DFT results

## monoclinic Ga₅Cu₆Sc₃ (space group C2/m), Ga_Sc× center (17-fold site), 28-atom cell
r2SCAN results
density of states N(E) averaged over approximately E_F ± 0.4 eV: 0.430 states/eV per atom

## orthorhombic Si₂CGe (space group Pmc2₁), Vac_Si× center (site 2 of 4), 32-atom cell
HSE06 results
density of states N(E) averaged over approximately E_F ± 0.4 eV: 0.119 states/eV per atom

## lithium niobate-type ZnGeO₃
vdW-DF2 results
calculated largest energy gap near the Fermi level: 0.752 eV
calculated energy gap between occupied and unoccupied states: 0.752 eV

## hexagonal Sb₂Te (space group P3̄m1)
N12 results
density of states N(E) averaged over approximately E_F ± 0.4 eV: 0.152 states/eV per atom

## triclinic PbSn₅O₈ (space group P1̄)
LDA results
calculated bandgap: 1.17 eV

## Pd4Cu3Sn2 (space group C2/m)
r2SCAN results
mean atomic volume: 15.0 Å^3/atom

## orthorhombic Ag₂Au (space group Fddd), Cd_Ag center (next to 8 Ag and 4 Au), 1 in 16
HISS results
density of states N(E) averaged over approximately E_F ± 0.4 eV: 0.232 states/eV per atom

## orthorhombic Y₄BS₃ (space group Cmmm)
HSEsol results
mean atomic volume: 20.3 Å^3/atom

## tetragonal Ga₅Co₄Mn (space group P4/mmm)
PBEsol results
bulk elastic modulus: 181 GPa

## Y3RuAu2 (space group P4/mmm)
PBEsol results
remark: without LO-TO splitting
ω_max(Γ): 204 1/cm

## monoclinic SnGa₂Mg₃O₈ (space group Cm), Vac_O× center (site 2 of 8), 28-atom cell, from the pure elements
PBEsol results
defect formation enthalpy ΔH_f: 4.57 eV

## orthorhombic Fe₄ULiP₄ (space group Cmmm), S_P center (site 1 of 2), 8.33% S
PBEsol results
density of states N(E) averaged over approximately E_F ± 0.4 eV: 0.897 states/eV per atom

## tetragonal CuScY (space group I4mm), Vac_Sc× center, 27-atom cell
r²SCAN+SOC results
density of states N(E) averaged over approximately E_F ± 0.4 eV: 1.007 states/eV per atom

## hexagonal IrTiP(101̄0) slab (space group P6̄2m), 10.7 Å film
HSE06 results
calculated bandgap: 0.00 eV

## monoclinic HgCa₂Br₆ (space group C2/m), Vac_Ca× center, 27-atom cell
HISS results
calculated largest energy gap near the Fermi level: 2.033 eV
calculated energy gap between occupied and unoccupied states: 1.926 eV
net spin magnetic moment per cell: 2 Bohr magnetons
maximum site-projected spin moment: 0.433 Bohr magnetons

## cubic PdLi₂Sb (space group F4̄3m), Pd_Li× center (next to 4 Li and 4 Pd), 32-atom cell, from the pure elements
mBEEF results
remark: doubtful: it includes the strain energy of another functional's geometry
defect formation enthalpy ΔH_f: 0.87 eV